DFT results

PBE gives BaSrIn<sub>2</sub>O<sub>5</sub> in Cc (uniaxial strain ε = +1% along [100]) a unit-cell parameter a of 17.54 angstrom, a unit-cell edge length b of 6.152 angstrom, a unit-cell edge length c of 5.968 angstrom, a density ρ of 5.856 g/cc, a mean nearest-neighbor separation of 2.213 angstrom and a shortest center-to-vertex distance in the In coordination polyhedron of 2.047 angstrom.
revPBE gives HfGeN2 in P4/mmm a DOS near E<sub>F</sub> (about ±0.2 eV) of 0.349 states/eV per atom, an average v<sub>F</sub> of 6.918 10⁵ m/s, a Voigt–Reuss–Hill shear modulus of 81.05 GPa, a Hill-averaged Young's modulus of 211.3 GPa, a stiffness matrix element C11 of 300.7 GPa and a stiffness matrix element C12 of 123.5 GPa.
rVV10 gives Mo<sub>2</sub>S<sub>3</sub>Se in P3m1 a mean atomic volume of 19.2 Å3/atom.
PW91 predicts that TiWTa2 in C2/c (remark: doubtful: it includes the strain energy of another functional's geometry) has a ΔE relative to the C2/m ordered structure (44% unlike pairs) of -0.579 meV atom⁻¹.
PBEsol predicts that Th<sub>2</sub>AlH<sub>4</sub> in I4/mcm has an incompressibility of 105 GPa.
PBEsol predicts that Si<sub>5</sub>C<sub>2</sub>Ge<sub>3</sub> in I-4m2 (+3% (001) biaxial strain, out-of-plane dimension fixed) has a DOS near E<sub>F</sub> (about ±0.2 eV) of 0.112 states/eV per atom.
r2SCAN predicts that rocksalt BP has a DOS near E<sub>F</sub> (about ±0.2 eV) of 0.350 states/eV per atom and an average v<sub>F</sub> of 11.72 10⁵ m/s.
SevenNet-0 (machine-learned potential) predicts that AuSn<sub>2</sub>Sb<sub>2</sub> in Aea2 ((001) biaxial strain, ε = +1%) has a total energy per atom referenced to zero strain of 0.603 meV atom⁻¹ and a half-trace of the in-plane stress tensor (compression negative) of 0.353 GPa.
PET-OMat-S (machine-learned potential) gives Cs<sub>2</sub>Au<sub>2</sub>Br<sub>5</sub>Cl in Fmm2 ((001) biaxial strain, ε = -3%) a mean atomic volume of 35.1 Å3/atom.
PBEsol gives hexagonal HfB<sub>2</sub> (remark: without LO-TO splitting) a top zone-centre optical mode of 822 1/cm.
PET-OMat-S (machine-learned potential) gives Sc<sub>2</sub>CS in P3m1 a stiffness matrix element C44 of 21.76 GPa, a ν<sub>H</sub> of 0.365, a polycrystalline longitudinal sound velocity of 6.344 km s⁻¹, a shear sound speed (polycrystalline) of 2.921 km s⁻¹ and an elastic Debye temperature θ<sub>D</sub> of 360.1 K.
PBE gives CdHgZnSe<sub>3</sub> in Cm a formation energy of -0.50 eV atom⁻¹.
PBE+D3(BJ) gives TiSnS<sub>3</sub>Se in P3m1 a density ρ of 4.422 g/cc, a mean nearest-neighbor separation of 2.526 angstrom, a unit-cell parameter a of 3.571 angstrom, a unit-cell edge length c of 11.62 angstrom and a mean distance between the titanium site and the 6 closest atoms of 2.460 angstrom.
PBEsol predicts that Pb<sub>2</sub>HfTiO<sub>6</sub> in P4/mmm (P = 5 GPa) has a calculated VBM–CBM gap of 1.63 eV.
GFN1-xTB (tight binding) predicts that ScB<sub>3</sub>N<sub>4</sub> in Imm2 (P = 3 GPa) (remark: doubtful: it relaxed to a cell whose proportions differ from the given one's by over 8%) has a mean atomic volume of 8.3 Å3/atom.
PBE+D3(BJ) gives Bi2Sb2S3Te3 in Cm a formation energy of -0.27 eV atom⁻¹.